First-principles data

reaction Ru(dmpd)2* → Ru(dmpd)* + dmpd* on Ru(0001) precovered with 7.5 O per nm², 1.59 nm² cell, dmpd: 2,4-dimethylpentadienyl / harmonic transition-state theory on r2SCAN+rVV10//rev-vdW-DF2 (remark: the same calculation in rev-vdW-DF2 missed its lab check on clean surfaces' barriers; the barrier may be far too high, as the path may not begin at the reactant's lowest pose; any barrier to entering the layer is left out; DFT didn't follow the whole path; the saddle is mainly another motion than the bond's breaking; may be too fast, as any rise to the separated fragments isn't counted) / log10 γ (reaction probability per gas-phase collision with the surface, no blocking by the layer, 300 °C) 0.0
the reaction MoO2Br2* → MoOBr2* + O* on Mo(321) precovered with 5.4 Al per nm², 1.11 nm² cell / harmonic transition-state theory on r2SCAN+rVV10//rev-vdW-DF2 (remark: the same calculation in rev-vdW-DF2 missed its lab check on clean surfaces' barriers; may be too fast, as any rise to the separated fragments isn't counted) / log10 of the reactive sticking probability at 300 °C 0.0